We ran HSE06 on V_Rh^0 in GaRhY (No. 62) (periodic cell with 24 atoms) and found that its mean density of states in a window of roughly ±0.4 eV centred on EF is 0.448 states/eV per atom.

When a vanadium atom occupying a Mo lattice site in β-MoB2 (1/8 substitution) is calculated with PBEsol, the mean density of states in a window of roughly ±0.4 eV centred on EF is 0.311 states/eV per atom.

We ran HSE06 on V_Sn^0 in SnCrO2 (No. 166) (periodic cell with 28 atoms) and found that its mean density of states in a window of roughly ±0.4 eV centred on EF is 0.080 states/eV per atom, its spin polarization ratio near the Fermi energy is 4.72 %, its net spin magnetic moment per cell is 20.9 Bohr magnetons and its maximum local spin moment is 2.668 Bohr magnetons.

We ran r2SCAN on Pb_Ga in GaIn3NAs3 (No. 1) (1/4 substitution) and found that its mean density of states in a window of roughly ±0.4 eV centred on EF is 0.108 states/eV per atom.

We ran HSE06 on Nb_W (next to 11 Pd and 1 W) in Pd13W3 (No. 38) (1/6 substitution) and found that its mean density of states in a window of roughly ±0.4 eV centred on EF is 0.504 states/eV per atom.

When Ti_Sn in SnZr3N (No. 63) (1/6 substitution) is calculated with r2SCAN+SOC, the mean density of states in a window of roughly ±0.4 eV centred on EF is 0.551 states/eV per atom.

We ran optPBE-vdW on V3Cr (P4/mmm) and found that its mean density of states in a window of roughly ±0.4 eV centred on EF is 1.429 states/eV per atom.

When Ni_Pt (site 3 of 3) in AuPt5 (No. 123) (dopant: Ni, 20%) is calculated with PBEsol, the mean density of states in a window of roughly ±0.4 eV centred on EF is 1.292 states/eV per atom, the spin polarization ratio near the Fermi energy is -15.36 % and the maximum local spin moment is 0.712 Bohr magnetons.

When SnCo2Fe3MnSi (No. 115) is calculated with HSE03, the mean density of states in a window of roughly ±0.4 eV centred on EF is 0.395 states/eV per atom, the spin polarization ratio near the Fermi energy is -26.94 % and the maximum local spin moment is 3.315 Bohr magnetons.

When P substituting for N in La2ZnN2 (I4/mmm) (1 in 10) is calculated with r2SCAN, the mean density of states in a window of roughly ±0.4 eV centred on EF is 0.323 states/eV per atom.

When V_Ga^0 (8-fold site) in Ga3Co4Mn (No. 47) (periodic cell with 32 atoms) is calculated with optPBE-vdW, the mean density of states in a window of roughly ±0.4 eV centred on EF is 0.896 states/eV per atom, the spin polarization ratio near the Fermi energy is 13.61 %, the net spin magnetic moment per cell is 18.26 Bohr magnetons and the maximum local spin moment is 3.050 Bohr magnetons.

We ran r2SCAN on Cd_Cr (8-fold site) in VCr4Te8 (No. 164) (1/8 substitution) and found that its mean density of states in a window of roughly ±0.4 eV centred on EF is 0.445 states/eV per atom, its spin polarization ratio near the Fermi energy is 54.41 %, its net spin magnetic moment per cell is 23.78 Bohr magnetons and its maximum local spin moment is 3.382 Bohr magnetons.

We ran HSEsol on CuAgBa2 (No. 26) and found that its mean density of states in a window of roughly ±0.4 eV centred on EF is 0.582 states/eV per atom.

We ran PBEsol on Cu3Ni2Ru2 (No. 160) and found that its mean density of states in a window of roughly ±0.4 eV centred on EF is 1.050 states/eV per atom.

When FeCo6NiPd (Cm) is calculated with optB88-vdW, the mean density of states in a window of roughly ±0.4 eV centred on EF is 1.049 states/eV per atom, the spin polarization ratio near the Fermi energy is -61.74 % and the maximum local spin moment is 2.720 Bohr magnetons.

We ran HSE06 on Y2Pd5Cu5 (Pmmm) and found that its mean density of states in a window of roughly ±0.4 eV centred on EF is 0.261 states/eV per atom.